{"formula": "F on N's site with added H near the interface of Si3N4 on the polar faces of GaN", "case": "Si₃N₄/GaN interface 1, gallium-polar (0001) orientation of the GaN, 6.1 Å into the GaN", "xc": "HSE06", "remark": "one site in one model; not checked against measurements", "hydrogen binding energy relative to the interstitial 4.9 Å inside GaN, with the Fermi level at the valence band maximum of GaN (positive if bound) [eV]": -0.63, "E_bind(H) w.r.t. H_i 4.9 Å into GaN, positive if bound, E_F = E_midgap of GaN [eV]": -0.63, "H binding energy, interstitial reference 4.9 Å into the GaN (positive = bound), n-type limit with E_F at the GaN CBM [eV]": 1.22}